Calculated properties

Q: What does transition-state theory on RPBE//r2SCAN+rVV10 give for the etch step (*O)2(*SiCl)SiCl + HCl(g) → (*O)(*SiCl)SiCl2 + *OH (HCl breaking the Si-O back bond; O inserted in two of its back bonds) on (2×1) Si(100) with one chlorine atom chemisorbed on each atom of the surface dimers (1.18 nm² supercell) (remark: r2SCAN+rVV10 missed its lab check on barriers)?
A: The log₁₀ of the barrier-crossing rate (s⁻¹ per free site) from the gas phase at 25 °C and 1 Torr is -30.4, the log₁₀ of the barrier-crossing rate (s⁻¹ per free site) from the gas phase at 250 °C and 1 Torr is -16.3 and the log₁₀ of the barrier-crossing rate (s⁻¹ per free site) from the gas phase at 600 °C and 1 Torr is -8.6.